Calculated properties

gaseous GaCl(OH2), name: aquachlorogallium; G0W0@ωB97X-D3(BJ)//ωB97X-D3(BJ) (remark: not checked against measurements); binding energy of occupied level 8 (counted from the highest, with levels of like energy grouped) 26.1 eV; binding energy of occupied level 9 (counted from the highest, with levels of like energy grouped) 26.4 eV; binding energy of occupied level 10 (counted from the highest, with levels of like energy grouped) 33.2 eV
gaseous AlH3(thf), name: trihydrido(tetrahydrofuran)aluminium; G0W0@ωB97X-D3(BJ)//ωB97X-D3(BJ) (remark: not checked against measurements); binding energy of occupied level 8 (counted from the highest, with levels of like energy grouped) 15.8 eV; binding energy of occupied level 9 (counted from the highest, with levels of like energy grouped) 16.8 eV; binding energy of occupied level 10 (counted from the highest, with levels of like energy grouped) 18.1 eV; binding energy of occupied level 11 (counted from the highest, with levels of like energy grouped) 18.5 eV; binding energy of occupied level 12 (counted from the highest, with levels of like energy grouped) 20.8 eV; binding energy of occupied level 13 (counted from the highest, with levels of like energy grouped) 21.2 eV
gaseous SnF2Cl2, name: dichlorodifluorotin; G0W0@ωB97X-D3(BJ)//ωB97X-D3(BJ) (remark: not checked against measurements); binding energy of occupied level 8 (counted from the highest, with levels of like energy grouped) 18.7 eV; binding energy of occupied level 9 (counted from the highest, with levels of like energy grouped) 26.3 eV; binding energy of occupied level 10 (counted from the highest, with levels of like energy grouped) 36.4 eV
gaseous ZnEt2(OMe2), name: (dimethyl ether)diethylzinc; G0W0@ωB97X-D3(BJ)//ωB97X-D3(BJ) (remark: not checked against measurements); binding energy of occupied level 8 (counted from the highest, with levels of like energy grouped) 13.9 eV; binding energy of occupied level 9 (counted from the highest, with levels of like energy grouped) 13.9 eV; binding energy of occupied level 10 (counted from the highest, with levels of like energy grouped) 14.0 eV; binding energy of occupied level 11 (counted from the highest, with levels of like energy grouped) 14.4 eV; binding energy of occupied level 12 (counted from the highest, with levels of like energy grouped) 14.5 eV; binding energy of occupied level 13 (counted from the highest, with levels of like energy grouped) 14.8 eV
gaseous S(NH2)2, name: diamidosulfur; G0W0@ωB97X-D3(BJ)//ωB97X-D3(BJ) (remark: not checked against measurements); binding energy of occupied level 8 (counted from the highest, with levels of like energy grouped) 21.2 eV; binding energy of occupied level 9 (counted from the highest, with levels of like energy grouped) 27.3 eV; binding energy of occupied level 10 (counted from the highest, with levels of like energy grouped) 28.8 eV
gaseous SnMe3(NMe2), name: (dimethylamido)trimethyltin; G0W0@ωB97X-D3(BJ)//ωB97X-D3(BJ) (remark: not checked against measurements); binding energy of occupied level 8 (counted from the highest, with levels of like energy grouped) 14.5 eV; binding energy of occupied level 9 (counted from the highest, with levels of like energy grouped) 14.8 eV; binding energy of occupied level 10 (counted from the highest, with levels of like energy grouped) 15.1 eV; binding energy of occupied level 11 (counted from the highest, with levels of like energy grouped) 16.1 eV; binding energy of occupied level 12 (counted from the highest, with levels of like energy grouped) 19.7 eV; binding energy of occupied level 13 (counted from the highest, with levels of like energy grouped) 21.9 eV
gaseous GaCl3(OMe2), name: trichloro(dimethyl ether)gallium; G0W0@ωB97X-D3(BJ)//ωB97X-D3(BJ) (remark: not checked against measurements); binding energy of occupied level 8 (counted from the highest, with levels of like energy grouped) 15.1 eV; binding energy of occupied level 9 (counted from the highest, with levels of like energy grouped) 15.5 eV; binding energy of occupied level 10 (counted from the highest, with levels of like energy grouped) 15.7 eV; binding energy of occupied level 11 (counted from the highest, with levels of like energy grouped) 17.9 eV; binding energy of occupied level 12 (counted from the highest, with levels of like energy grouped) 18.0 eV; binding energy of occupied level 13 (counted from the highest, with levels of like energy grouped) 18.5 eV
gaseous ZnCl2(CO), name: carbonyldichlorozinc; G0W0@ωB97X-D3(BJ)//ωB97X-D3(BJ) (remark: not checked against measurements); binding energy of occupied level 8 (counted from the highest, with levels of like energy grouped) 18.5 eV; binding energy of occupied level 9 (counted from the highest, with levels of like energy grouped) 21.0 eV; binding energy of occupied level 10 (counted from the highest, with levels of like energy grouped) 24.4 eV; binding energy of occupied level 11 (counted from the highest, with levels of like energy grouped) 24.8 eV; binding energy of occupied level 12 (counted from the highest, with levels of like energy grouped) 37.2 eV
gaseous Ga(SMe)3, name: tris(methanethiolato)gallium; G0W0@ωB97X-D3(BJ)//ωB97X-D3(BJ) (remark: not checked against measurements); binding energy of occupied level 8 (counted from the highest, with levels of like energy grouped) 15.5 eV; binding energy of occupied level 9 (counted from the highest, with levels of like energy grouped) 20.0 eV; binding energy of occupied level 10 (counted from the highest, with levels of like energy grouped) 20.5 eV; binding energy of occupied level 11 (counted from the highest, with levels of like energy grouped) 24.1 eV; binding energy of occupied level 12 (counted from the highest, with levels of like energy grouped) 24.3 eV; binding energy of occupied level 13 (counted from the highest, with levels of like energy grouped) 26.3 eV
gaseous Li(allyl), name: (allyl)lithium; G0W0@ωB97X-D3(BJ)//ωB97X-D3(BJ) (remark: not checked against measurements); binding energy of occupied level 8 (counted from the highest, with levels of like energy grouped) 20.7 eV; binding energy of occupied level 9 (counted from the highest, with levels of like energy grouped) 24.3 eV
gaseous SnF3Br, name: bromotrifluorotin; G0W0@ωB97X-D3(BJ)//ωB97X-D3(BJ) (remark: not checked against measurements); binding energy of occupied level 8 (counted from the highest, with levels of like energy grouped) 36.6 eV
gaseous GaMe2(dmp), name: (3-dimethylaminopropyl)dimethylgallium; G0W0@ωB97X-D3(BJ)//ωB97X-D3(BJ) (remark: not checked against measurements); binding energy of occupied level 8 (counted from the highest, with levels of like energy grouped) 13.3 eV; binding energy of occupied level 9 (counted from the highest, with levels of like energy grouped) 13.3 eV; binding energy of occupied level 10 (counted from the highest, with levels of like energy grouped) 13.9 eV; binding energy of occupied level 11 (counted from the highest, with levels of like energy grouped) 14.6 eV; binding energy of occupied level 12 (counted from the highest, with levels of like energy grouped) 15.2 eV; binding energy of occupied level 13 (counted from the highest, with levels of like energy grouped) 16.1 eV
gaseous TeBr(NH2), name: amidobromotellurium; G0W0@ωB97X-D3(BJ)//ωB97X-D3(BJ) (remark: not checked against measurements); binding energy of occupied level 8 (counted from the highest, with levels of like energy grouped) 19.6 eV; binding energy of occupied level 9 (counted from the highest, with levels of like energy grouped) 24.0 eV; binding energy of occupied level 10 (counted from the highest, with levels of like energy grouped) 27.4 eV
gaseous TeCl(NEtMe), name: chloro(ethylmethylamido)tellurium; G0W0@ωB97X-D3(BJ)//ωB97X-D3(BJ) (remark: not checked against measurements); binding energy of occupied level 8 (counted from the highest, with levels of like energy grouped) 13.4 eV; binding energy of occupied level 9 (counted from the highest, with levels of like energy grouped) 14.3 eV; binding energy of occupied level 10 (counted from the highest, with levels of like energy grouped) 15.3 eV; binding energy of occupied level 11 (counted from the highest, with levels of like energy grouped) 16.1 eV; binding energy of occupied level 12 (counted from the highest, with levels of like energy grouped) 16.2 eV; binding energy of occupied level 13 (counted from the highest, with levels of like energy grouped) 18.7 eV